Computed values

Q: What does r2SCAN+U give for MnCr$_3$(PO$_4$)$_6$ (space group P1, No. 1)?
A: The net magnetic moment is 0.2 μB per atom.

Q: What does r2SCAN shifted to the HSE06 gap give for SrCm2F8 (space group C2/m)?
A: The refractive index at 589 nm (at 26° from c) is 1.58, the refractive index at 589 nm (at 13° from a) is 1.60 and the refractive index at 589 nm (along b) is 1.61.

Task: estimate the r2SCAN meta-GGA result for Mo$_3$Ni intermetallic (space group Cmmm, No. 65).
Answer: interband ε2 (0.5 eV) 77, interband ε2 (0.75 eV) 50, interband ε2 (1 eV) 41, interband ε2 (1.25 eV) 42, interband ε2 (1.5 eV) 41 and interband ε2 (2 eV) 34

Task: estimate the r2SCAN meta-GGA result for Ca$_3$Cu$_4$Si$_2$ (calcium copper silicide) (space group C2/m, No. 12).
Answer: unscreened plasma energy of free electrons 3.28 eV, least unscreened plasma energy over polarisations 1.83 eV, lowest plasmon 12.62 eV, plasmonic quality −ε1/ε2 at 633 nm 0.13, sunlight absorbed by an opaque piece 42 % and daylight through a 10 nm film 30 %